Simulation summary

Formula, Case, Theory, Remark, Result
NH₂OH + Ge(GeH₃)₄ reaction yielding Ge(GeH₃)₃(ONH₂) + GeH₄ in water, "in pure water, 1 M undissociated molecules, continuum solvation only", ωB97M-V/SMD//B3LYP-D4, checked against only a few measurements, Gibbs energy of reaction at 25 °C 26.5 kJ/mol; electronic energy of reaction 37.2 kJ/mol
aqueous reaction H3PO4 + H8O13Si8 (SMILES O[Si]12O[SiH]3O[SiH]4O[SiH]5O[SiH](O3)O[SiH](O[SiH](O5)O[SiH](O4)O1)O2) → H2O + H9O16PSi8 (SMILES O=P(O)(O)O[Si]12O[SiH]3O[SiH]4O[SiH]5O[SiH](O3)O[SiH](O[SiH](O5)O[SiH](O4)O1)O2), "in pure water, 1 M undissociated molecules, continuum solvation only", r²SCAN-D4/SMD//B3LYP-D4, checked against only a few measurements, Gibbs energy of reaction at 25 °C 16.7 kJ/mol
HF + SiF₃(SiH₂SiH₃) reaction yielding SiF₄ + Si₂H₆ in water, "in pure water, 1 M undissociated molecules, continuum solvation only", ωB97M-V/C-PCM//B3LYP-D4, checked against only a few measurements, Gibbs energy of reaction at 25 °C -131.1 kJ/mol
aqueous reaction HF + H10F2N4Si4 (SMILES F[Si]1(F)N[SiH2]N[SiH2]N[SiH2]N1) → SiF3(NHSiH2NHSiH2NHSiH2NH2), "in pure water, 1 M undissociated molecules, continuum solvation only", r²SCAN-D4/SMD//B3LYP-D4, checked against only a few measurements; the continuum hydrates HF too weakly, Gibbs energy of reaction at 25 °C -39.2 kJ/mol